{"compound": "NbNiB2", "space_group": "Pnma", "method": "r²SCAN", "colour parameter L*": 76, "colour parameter a*": -1, "colour coordinate b*": 2, "chroma C*": 2}
{"compound": "Na2Ca3US6", "space_group": "C2/m", "method": "r²SCAN", "magnetic moment [Bohr magnetons per atom]": 0.00}